First-principles data

At the PET-OMat-S (machine-learned potential) level, Ta2W (P-3m1) shows an average volume per atom of 17.5 Å3/atom. According to MACE-MPA-0 (machine-learned potential), YbHg3 (P63/mmc) has an average volume per atom of 24.7 Å3/atom. At the PBEsol level, YAu2Al2 (I4/mmm) shows an average volume per atom of 19.3 Å3/atom. According to r²SCAN, Ta4Pt5Zn (P4/mmm) has an average volume per atom of 15.8 Å3/atom. According to PBEsol, Ca6SnGeO2 (Pmma) has an average volume per atom of 21.2 Å3/atom. According to r²SCAN, TaW5Mo6 (Immm) has an average volume per atom of 15.9 Å3/atom. At the HSE06 level, ordered Ag2Cd0.5Hg0.5Br4 (Amm2) shows an average volume per atom of 34.3 Å3/atom. According to PBEsol, NdTlSe2 (R-3m) (remark: not the ground state) has an average volume per atom of 29.2 Å3/atom.